First-principles data

formula	system	method	remark	transition-state energy relative to the separately adsorbed reactants [eV]
reaction CH₂C(C)CH₂* + O* → CH₂C(C)CH* + OH* on the Ru(101̄1) surface	-	RPBE//rev-vdW-DF2	-	1.75
reaction MoCl₂* + H* → MoCl* + HCl* on the Mo(111) surface	-	RPBE//rev-vdW-DF2	only an estimate, as no saddle converged; a reactant or product has no intact minimum	3.23
surface reaction of acac ligands with adsorbed HCOOH to adsorbed Hacac and HCOO on Rh(211)	Hacac: acetylacetone (enol), acac: acetylacetonate	r2SCAN+rVV10//rev-vdW-DF2	the same calculation in rev-vdW-DF2 missed its lab check; the saddle has no imaginary mode on a rigid slab; the barrier may be too low, as DFT didn't follow the whole path; the saddle is mainly another motion than the bond's breaking; the slab's lower magnetic state isn't used	0.10
the reaction Al(CH3CH(CH2)CH3)3* + NiCl2* → Al(CH3CH(CH2)CH3)3Cl* + NiCl* on Al/Ni-terminated NiAl(110)	-	r2SCAN+rVV10//rev-vdW-DF2	the same calculation in rev-vdW-DF2 missed its lab check; DFT didn't follow the whole path	0.75
reaction CHCH(CH)O* + O* → CHCH(C)O* + OH* on the Ir(211) surface	-	rev-vdW-DF2	this method missed its lab check	1.65
the reaction dmap* + H2O* → Hdmap* + OH* on Cu(111)	Hdmap: 1-dimethylamino-2-propanol, dmap: 1-dimethylamino-2-propoxide	rev-vdW-DF2	this method missed its lab check; the top lies below the separated reactants or products	0.24
the reaction AlH3F* + WOF3* → WHOF3* + AlH2F* on W(110)	-	rev-vdW-DF2	this method missed its lab check; the saddle is only one stage's, and another may be higher; DFT didn't follow the whole path	1.31
the reaction NH2* + O* → NH* + OH* on Al-terminated γ-TiAl(110)	-	r2SCAN+rVV10//rev-vdW-DF2	the same calculation in rev-vdW-DF2 missed its lab check; the saddle has no imaginary mode on a rigid slab; a lower minimum lies just before the saddle; the slab's lower magnetic state isn't used	1.08
the reaction CH3* + O* → CH2* + OH* on Co(0001)	-	optB88-vdW//rev-vdW-DF2	the same calculation in rev-vdW-DF2 missed its lab check	1.34
surface reaction AlCl₃* + ScBr₃* ⟶ AlBrCl₃* + ScBr₂* on the Al/Sc-terminated Al₃Sc(111) slab	-	optB88-vdW//rev-vdW-DF2	the same calculation in rev-vdW-DF2 missed its lab check; only an estimate, as no saddle converged; further bonds break past the saddle; the top lies below the separated reactants or products	0.62
reaction Si3H8* + Cl* → SiH3SiH2SiH2* + HCl* on Sc/Si-terminated ScSi(010) (axes c < a < b)	-	RPBE//rev-vdW-DF2	the program warned about an electronic state; freeing the products takes more than this barrier; only an estimate, as no saddle converged; a reactant or product has no intact minimum	2.13
dechlorination step TiCpCl3* + AlH(CH₃)₂* → TiCpCl2* + AlH(CH₃)₂Cl* on the Al termination of Al₃Ti(110)	-	r2SCAN+rVV10//rev-vdW-DF2	the same calculation in rev-vdW-DF2 missed its lab check; may include the slab's own magnetism	0.13
the reaction TaF5* + AlCl3* → AlCl3F* + TaF4* on Al-terminated Al3Ta(110)	-	RPBE//rev-vdW-DF2	-	0.35